First-principles data

compound & symmetry & system & theory & remark & defect level E(-2/-3) − Ev, hydrostatic strain with ΔV/V₀ = -1.5% [eV] & defect level E(-2/-3) − Ev, (001) biaxial strain of -2% [eV] & thermodynamic transition level ε(-2/-3) relative to the valence band maximum, uniaxial stress along [100] giving -1% strain [eV] \\
\hline
HZO & Pc, monoclinic & defect pair of a Hf vacancy and W at the Hf position, chemically ordered alloy, most stable configuration at every charge state & HSE & the supercell may bias an open shell's anisotropy; not checked against measurements & 3.817 & 3.807 & 3.750 \\